Computed values

Y3PbC (Pm-3m), +1.6% biaxial strain in the (110) plane, other dimensions held by MS2 → density of states within about 0.2 eV of the Fermi energy 0.492 states/eV per atom
Nb8Ga (I4/mmm, No. 139) by r2SCAN+SOC → density of states within about 0.2 eV of the Fermi energy 0.993 states/eV per atom
CoCu3Al6 (P3m1, No. 156) by WC → density of states within about 0.2 eV of the Fermi energy 0.191 states/eV per atom
AgCuAu2Sn2 (Immm, No. 71), uniaxially strained by +2% along [100] by SCAN → density of states within about 0.2 eV of the Fermi energy 0.310 states/eV per atom
V3MoC4 (P4/mmm), on the lattice of V3CrC4 by LDA → density of states within about 0.2 eV of the Fermi energy 0.502 states/eV per atom
MgTaCo4Ga2 (P4/mmm, No. 123), uniaxially strained by +0.75% along [110] by r2SCAN → density of states within about 0.2 eV of the Fermi energy 0.486 states/eV per atom, near-EF spin polarization 45.77 %, maximum site-projected spin moment 0.556 Bohr magnetons, energy relative to the unstrained structure 0.314 meV atom⁻¹, uniaxial normal stress (compression negative) 1.205 GPa
CrRh4NiGa2 (P4/mmm, No. 123) by r2SCAN → density of states within about 0.2 eV of the Fermi energy 0.894 states/eV per atom, near-EF spin polarization -9.50 %, maximum site-projected spin moment 2.892 Bohr magnetons
CdPbTeO6 (P312, No. 149) by LDA → density of states within about 0.2 eV of the Fermi energy 0.458 states/eV per atom
BaIrRh2In4 (R-3m), +4.5% biaxial strain in the (11-20) plane, other dimensions held by r2SCAN → density of states within about 0.2 eV of the Fermi energy 0.579 states/eV per atom, energy relative to the unstrained structure 41.52 meV atom⁻¹, average in-plane stress (tensile positive) 5.717 GPa
NbSnSe4, ultrathin sheet by PBEsol → density of states within about 0.2 eV of the Fermi energy 0.418 states/eV per atom
Sr4Cd3Ga (Pmm2) by LDA → density of states within about 0.2 eV of the Fermi energy 0.861 states/eV per atom
Ta5Mn4Ir (P4/mmm, No. 123), uniaxially strained by +2.4% along [110] by r2SCAN (remark: doubtful: the average over energy may be far from the value at the Fermi level itself, and can even change the other way) → density of states within about 0.2 eV of the Fermi energy 0.562 states/eV per atom
TiRhAuSn (F-43m) by TASK → density of states within about 0.2 eV of the Fermi energy 0.643 states/eV per atom, mean Fermi velocity ⟨vF⟩ 3.817 10⁵ m/s
MnCu3Te4 (P-43m, No. 215) by PBEsol → density of states within about 0.2 eV of the Fermi energy 0.513 states/eV per atom, near-EF spin polarization 31.16 %, maximum site-projected spin moment 2.880 Bohr magnetons, MCA energy density (+ easy axis, − easy plane) 0.001 MJ/m³, orbital magnetic moment μL of the most magnetic species 0.089 Bohr magnetons, Voigt–Reuss–Hill shear modulus 14.58 GPa
ordered Al0.5Ga0.5N (P21/m, No. 11) by rev-vdW-DF2 → density of states within about 0.2 eV of the Fermi energy 0.214 states/eV per atom
LaPt4CuGa2 (R-3m, No. 166) by r2SCAN → density of states within about 0.2 eV of the Fermi energy 0.363 states/eV per atom